DFT results

Compound & Method & Remark & Result \\
\hline
GaW in contact with a-ZrO$_{2}$ & r²SCAN & a learned potential made the glass; this method failed a lab check: effective work function on HfO₂ & effective work function 4.022 eV \\
Ru$_{3}$Lu in contact with a-ZrO$_{2}$ & r²SCAN & a learned potential made the glass; this method failed a lab check: effective work function on HfO₂ & effective work function 4.025 eV \\
Al$_{3}$La in contact with a-HfO$_{2}$ & r²SCAN & a learned potential made the glass; this method failed a lab check: effective work function on HfO₂ & effective work function 3.362 eV \\
crystalline Ru in contact with a-HfO$_{2}$, with 2 interfacial O atoms per nm² & r²SCAN & a learned potential made the glass; this method failed its lab check & effective work function 4.596 eV \\
crystalline RuTa on amorphous HfSiO4 & r²SCAN & a learned potential made the glass; this method failed its lab check & effective work function 4.273 eV \\
Nb3W on amorphous SiO2 & r²SCAN & a learned potential made the glass & effective work function 3.915 eV; work function of the parted electrode 3.815 eV \\
crystalline Ta3ZrC4 on amorphous ZrO2 with 7 O/nm² between them & r²SCAN & a learned potential made the glass; this method failed its lab check & effective work function 3.677 eV \\
crystalline VAlN2 on amorphous Al2O3 with 2 O/nm² between them & r²SCAN & a learned potential made the glass; this method failed its lab check & effective work function 4.706 eV \\
crystalline Mo$_{3}$AlN$_{4}$ in contact with a-HfO$_{2}$, with 7 interfacial O atoms per nm² & r²SCAN & a learned potential made the glass; this method failed its lab check & effective work function 4.051 eV \\
crystalline AuNi in contact with a-HfO$_{2}$, with 7 interfacial O atoms per nm² & r²SCAN & a learned potential made the glass; this method failed its lab check & effective work function 6.237 eV \\
crystalline Ta$_{3}$Sc in contact with a-ZrO$_{2}$, with 4.5 interfacial O atoms per nm² & r²SCAN & a learned potential made the glass; this method failed its lab check & effective work function 3.627 eV \\
crystalline W3Ag on amorphous HfO2 with 7 O/nm² between them & r²SCAN & a learned potential made the glass; this method failed its lab check & effective work function 4.659 eV \\
crystalline Hf3TaN4 on amorphous ZrO2 with 2 O/nm² between them & r²SCAN & a learned potential made the glass; this method failed its lab check & effective work function 3.638 eV \\
crystalline Hf$_{3}$Mo in contact with a-Al$_{2}$O$_{3}$ & r²SCAN & a learned potential made the glass; this method failed its lab check & effective work function 3.791 eV \\
Ag$_{3}$Hf in contact with a-HfSiO$_{4}$ & r²SCAN & a learned potential made the glass; this method failed a lab check: effective work function on HfO₂ & effective work function 3.801 eV \\
crystalline Pt$_{3}$W in contact with a-ZrO$_{2}$, with 7 interfacial O atoms per nm² & r²SCAN & a learned potential made the glass; this method failed its lab check & effective work function 5.634 eV \\
crystalline Mo$_{3}$VC$_{4}$ in contact with a-ZrO$_{2}$, with 4.5 interfacial O atoms per nm² & r²SCAN & a learned potential made the glass; this method failed its lab check & effective work function 4.263 eV \\
largely disordered CdZr in contact with a-Al$_{2}$O$_{3}$, with 7 interfacial O atoms per nm² & r²SCAN & a learned potential made the glass; this method failed its lab check & effective work function 3.831 eV \\
largely disordered Zr$_{3}$Zn in contact with a-Al$_{2}$O$_{3}$, with 7 interfacial O atoms per nm² & r²SCAN & a learned potential made the glass; this method failed its lab check & effective work function 3.617 eV \\
crystalline RuZn on amorphous HfO2 & r²SCAN & a learned potential made the glass; this method failed its lab check & effective work function 4.411 eV \\
crystalline TaVN$_{2}$ in contact with a-HfSiO$_{4}$ & r²SCAN & a learned potential made the glass; this method failed its lab check & effective work function 4.069 eV \\
Tl3Ni on amorphous Al2O3 & r²SCAN & a learned potential made the glass; this method failed a lab check: effective work function on HfO₂ & effective work function 3.868 eV \\
crystalline V3HfC4 on amorphous HfSiO4 with 2 O/nm² between them & r²SCAN & a learned potential made the glass; this method failed its lab check & effective work function 5.275 eV \\
largely disordered Be$_{3}$W in contact with a-ZrO$_{2}$ & r²SCAN & a learned potential made the glass; this method failed its lab check & effective work function 3.901 eV \\
crystalline WN on amorphous Al2O3 with 7 O/nm² between them & r²SCAN & a learned potential made the glass; this method failed its lab check & effective work function 5.679 eV \\
Mo$_{3}$Ca in contact with a-HfO$_{2}$ & r²SCAN & a learned potential made the glass; this method failed a lab check: effective work function on HfO₂ & effective work function 3.251 eV \\
Au$_{3}$La in contact with a-HfO$_{2}$ & r²SCAN & a learned potential made the glass; this method failed a lab check: effective work function on HfO₂ & effective work function 3.675 eV \\
PtZr in contact with a-Al$_{2}$O$_{3}$ & r²SCAN & a learned potential made the glass; this method failed a lab check: effective work function on HfO₂ & effective work function 3.920 eV \\
crystalline OsZn in contact with a-HfSiO$_{4}$ & r²SCAN & a learned potential made the glass; this method failed its lab check & effective work function 4.933 eV \\
crystalline MoZrC$_{2}$ in contact with a-Al$_{2}$O$_{3}$ & r²SCAN & a learned potential made the glass; this method failed its lab check & effective work function 3.816 eV \\
crystalline Ti$_{3}$ZrC$_{4}$ in contact with a-ZrO$_{2}$, with 2 interfacial O atoms per nm² & r²SCAN & a learned potential made the glass; this method failed its lab check & effective work function 3.602 eV \\
crystalline PtW on amorphous Al2O3 with 4.5 O/nm² between them & r²SCAN & a learned potential made the glass; this method failed its lab check & effective work function 5.425 eV \\